DFT results

Mn5S4Se (Cm) was studied in DFT (PBEsol), where its average distance from the Mn site to its 4 nearest neighbors equals 2.403 angstrom.